Q: What does r²SCAN give for the neutral v(Y) defect (20-fold site) in Y3Zn2Al7 (No. 166) (supercell of 48 atoms)?
A: The mean outward displacement of first-shell atoms from the defect site is -0.034 Å and the maximum atomic displacement in the host lattice is 0.212 Å.

Q: What does r²SCAN give for the neutral v(Y) defect (12-fold site) in Y5AgCu2 (No. 140) (supercell of 32 atoms)?
A: The mean outward displacement of first-shell atoms from the defect site is -0.063 Å and the maximum atomic displacement in the host lattice is 0.462 Å.

Task: estimate the r2SCAN+rVV10 result for the neutral v(Mo) defect (site 1 of 4) in Mo4S2SeTe5 (No. 156) (supercell of 36 atoms).
Answer: mean outward displacement of first-shell atoms from the defect site 0.041 Å and maximum atomic displacement in the host lattice 0.224 Å

Task: estimate the r²SCAN result for the neutral La(Ca) defect in CaLaPTe (No. 160) (supercell of 28 atoms).
Answer: mean outward displacement of first-shell atoms from the defect site 0.003 Å and maximum atomic displacement in the host lattice 0.045 Å

Task: estimate the r²SCAN result for the neutral Y(In) defect in Y4InSnC2 (No. 187) (supercell of 32 atoms).
Answer: mean outward displacement of first-shell atoms from the defect site 0.053 Å and maximum atomic displacement in the host lattice 0.141 Å

Task: estimate the r²SCAN result for the neutral v(Mg) defect in CaMgRh2Ge2 (No. 12) (supercell of 24 atoms).
Answer: mean outward displacement of first-shell atoms from the defect site -0.038 Å and maximum atomic displacement in the host lattice 0.063 Å

Q: What does r²SCAN give for the neutral Ga(Te) defect (next to 1 Ga and 5 In) in ordered In0.625Ga0.375Te (No. 139) (supercell of 32 atoms)?
A: The mean outward displacement of first-shell atoms from the defect site is -0.217 Å and the maximum atomic displacement in the host lattice is 0.470 Å.

Q: What does r²SCAN give for a neutral Mg vacancy in Sr3MgP (Pm-3m) (40-atom cell)?
A: The mean outward displacement of first-shell atoms from the defect site is 0.137 Å and the maximum atomic displacement in the host lattice is 0.137 Å.

Q: What does r²SCAN give for the neutral Sb(Cu) defect in Zr5CuSb3 (No. 193) (supercell of 36 atoms)?
A: The mean outward displacement of first-shell atoms from the defect site is 0.090 Å and the maximum atomic displacement in the host lattice is 0.116 Å.

Task: estimate the PBEsol result for the neutral Ta(Fe) defect in TaFe2Ni9 (No. 123) (supercell of 48 atoms).
Answer: mean outward displacement of first-shell atoms from the defect site 0.040 Å and maximum atomic displacement in the host lattice 0.049 Å

Q: What does r²SCAN give for the neutral v(Pd) defect (site 2 of 5) in TiMnPd14 (No. 123) (supercell of 32 atoms)?
A: The mean outward displacement of first-shell atoms from the defect site is -0.023 Å and the maximum atomic displacement in the host lattice is 0.031 Å.

Task: estimate the r2SCAN+D3(BJ) result for a neutral Pt vacancy (site 2 of 3) in Pt5PdSe12 (C2/m) (36-atom cell).
Answer: mean outward displacement of first-shell atoms from the defect site -0.132 Å and maximum atomic displacement in the host lattice 0.595 Å

Task: estimate the r²SCAN result for a neutral Ca vacancy (site 1 of 2) in Ca2ZrSnN4 (P2/m) (32-atom cell).
Answer: mean outward displacement of first-shell atoms from the defect site 0.121 Å and maximum atomic displacement in the host lattice 0.126 Å

Task: estimate the r²SCAN result for the neutral v(In) defect (9-fold site) in PtIn5 (No. 140) (supercell of 24 atoms).
Answer: mean outward displacement of first-shell atoms from the defect site -0.093 Å and maximum atomic displacement in the host lattice 0.462 Å

Task: estimate the r²SCAN result for the neutral v(Si) defect in Hf2NbSiC4 (No. 26) (supercell of 32 atoms).
Answer: mean outward displacement of first-shell atoms from the defect site 0.266 Å and maximum atomic displacement in the host lattice 0.341 Å

Q: What does r²SCAN give for the neutral v(N) defect in Ti3ZnN2 (No. 194) (supercell of 48 atoms)?
A: The mean outward displacement of first-shell atoms from the defect site is 0.056 Å and the maximum atomic displacement in the host lattice is 0.059 Å.